orthorhombic La3AlO6 (Cmc2_1), Se-on-O substitution (Se(O)) (site 3 of 4), 1/24 substitution / GW (G0W0@HSE06) / calculated widest gap near the Fermi level: 5.926 eV / calculated gap between filled and empty levels: 5.926 eV
hexagonal CaAg3Ga2 (P6/mmm) / r²SCAN+SOC / density of states within about 0.4 eV of the Fermi level: 0.370 states/eV per atom
trigonal Ag2Cu7 (P-31m) / EAM (force field) / bulk modulus: 110 GPa
trigonal PdNiIn2Bi (P3m1) / DFT (PBEsol) / lowest optical phonon at the zone centre (negative if imaginary): 65.00 cm⁻¹
orthorhombic Sc6Ru5Ge (Immm), neutral Sc vacancy (V(Sc)) (next to 2 Ge, 6 Ru and 6 Sc), 24 atoms/cell / hybrid DFT (HSE06) / density of states within about 0.4 eV of the Fermi level: 0.379 states/eV per atom
trigonal Fe3Co2Ni (P3m1) / DFT (r2SCAN) (remark: not the ground state; doubtful; without LO-TO splitting) / highest zone-center phonon: 314 cm⁻¹
orthorhombic RbCO2 (Pbam), (010)-oriented surface, 16.9 Å thick / hybrid DFT (HSE06) (remark: doubtful) / work function: 3.95 eV
cubic Ta3Al2C (P4_132) / DFT-LDA (remark: doubtful: it includes the strain energy of another functional's geometry) / formation energy: -0.48 eV per atom
tetragonal Zr2AuAl2 (P4/mbm) / DFT (r2SCAN) / volume: 18.8 Å³ per atom
monoclinic Mg3Cd3S4Te2 (Cm), In-on-Mg substitution (In(Mg)) (site 1 of 3), 1/9 substitution / hybrid DFT (HSE06) / calculated widest gap near the Fermi level: 1.100 eV / calculated gap between filled and empty levels: 0.000 eV
Ir2CuAl4 (R-3m), neutral Al vacancy (10-fold site), 49-atom cell, from the pure elements / PET-OMat-S (machine-learned potential) / formation energy: 1.98 eV
hexagonal Ta4AlC3 (P6_3/mmc), O-on-C substitution (O(C)) (site 2 of 2), dopant: O, 4.17% / rev-vdW-DF2 / density of states within about 0.4 eV of the Fermi level: 0.334 states/eV per atom